C at the asymmetric 52.2° grain boundary (3 -4 0)/(2 -11 10) (Σ75) in CsCl-type NiAl (lowest arrangement found, 3.25 solute atoms per nm²) was studied in GGA-PBEsol (remark: not checked against measurements; the solute changed the boundary's structure), where its mean E_seg per solute atom (vs. most stable site in bulk NiAl, negative = bound) equals -1.86 eV.